Calculations on orthorhombic As3 Mg2 Na4 Sb1 Zn2 (Fmm2) with HSE yield a calculated band gap of 1.00 eV.
Calculations on monoclinic Au2 C2 Fe3 Mn1 (Pm) with GGA-PBEsol yield an energy of mixing from Mn2AuC and Fe2AuC in the R-3m structure of -4.112 meV/atom, a Poisson's ratio (Hill average) of 0.322, a longitudinal speed of sound in a polycrystal of 5.221 km/s, a transverse speed of sound in a polycrystal of 2.675 km/s and an elastic Debye temperature of 397.8 K.
Calculations on tetragonal Bi1 O1 Se1 (I4/mmm) with BLYP (remark: doubtful: it includes the strain energy of another functional's geometry) yield an energy of formation of -0.67 eV per atom.
With SevenNet-0 (machine-learned potential), we obtain for Rh2NiCu4 (I4/mmm) (remark: doubtful: it relaxed to a cell whose proportions differ from the given one's by over 8%) an elastic constant C11 of 137.0 GPa, an elastic constant C12 of 162.9 GPa, an elastic constant C13 of 143.6 GPa, an elastic constant C33 of 217.4 GPa and an elastic constant C44 of 86.76 GPa.